DFT results

crystal & space group & system & functional & remark & result \\
\hline
9R-barium manganite & R$\bar{3}$m, no. 166 & (10$\bar{1}$1) slab, BaO termination above Ba, from the bulk band edges & r2SCAN+U & - & electron affinity (EA) 1.6 eV \\
Sr$_{6}$YRh(BO$_{3}$)$_{6}$ & R$\bar{3}$, no. 148 & rhodium-site vacancy (VRh) & r2SCAN with HSE06 band edges & further charges may be stable & number of singly occupied orbitals in the +1 charge state 0.00; number of singly occupied orbitals in the -2 charge state 1; number of singly occupied orbitals in the -3 charge state 0.00 \\
CuGa$_{2}$AsTe$_{2}$ & I$\bar{4}$m2, no. 119 & carbon atom occupying an arsenic lattice site (CAs), at the allowed chemical potentials that minimize its formation energy & r2SCAN+rVV10 with HSE06 band edges & - & formation energy (charge 0, Fermi level at VBM) 2.30 eV; formation energy (charge -1, Fermi level at VBM) 2.33 eV \\
CdBeS$_{2}$ & Pna2$_{1}$, no. 33 & sulfur-site vacancy (VS), Wyckoff position 4a (0.11, 0.15, 0.59) & hybrid DFT (HSE06) & - & (0/2+) CTL above the VBM 1.65 eV; (0/2+) CTL below the CBM 1.95 eV \\